Computed values

## SiC in F-43m, N on Si's site at the C core of the 90° Shockley partial, Burgers vector 1/6⟨112⟩, line along ⟨110⟩, glide plane (111), core structure: glide set, with the double-period reconstruction, one defect per 12.3 Å of line
r2SCAN meta-GGA results
shortest interatomic distance to N at the core in charge state +1: 1.38 Å
Löwdin charge on N at the dislocation core in charge state +1: -0.61 e
local magnetic moment of N at the dislocation core, charge state +1 (Hirshfeld partitioning): 0.03 Bohr magnetons
distance of the lowest-energy site from the dislocation core centre, charge state +1: 0.1 Å
excess Voronoi volume of its most stable site in the clean dislocation core, for charge state +1: 5.1 %